Crystal & System & Functional & Remark & Excess stress per face along the cell's 2.95 Å edge (positive if tensile) [N/m] & Excess stress per face perpendicular to the cell's 2.95 Å edge (positive if tensile) [N/m] & Magnitude of the shear excess stress per face along the cell's 2.95 Å edge [N/m] \\
\hline
unsupported (100) slab of rutile TiO$_2$ (space group P42/mnm) containing 2 cation layers & clean slab & r2SCAN+rVV10 & not checked against measurements; the film left that phase as it relaxed, and what it became depends on the search & 1.36 & 1.48 & 0.03 \\